Simulation summary

[HSE06] Ta3Nb2CN4 (space group P3m1): average DOS within approximately ±0.2 eV of the Fermi level = 0.203 states/eV per atom
[PET-MAD-S 1.6 (machine-learned potential)] Rb2NbCl6 (space group Fm-3m): polycrystalline longitudinal sound velocity = 2.802 km s⁻¹, transverse sound velocity v_t of the polycrystalline aggregate = 1.564 km s⁻¹, Debye temperature (elastic) = 169.8 K
[HSE06] magnesium boron nitride (space group P4/mmm): computed minimum direct band gap = 1.565 eV, median of the energy distribution of optical transitions = 9.088 eV
[PBEsol] Pd6Pt (space group C2/m): average volume per atom = 15 Å³ per atom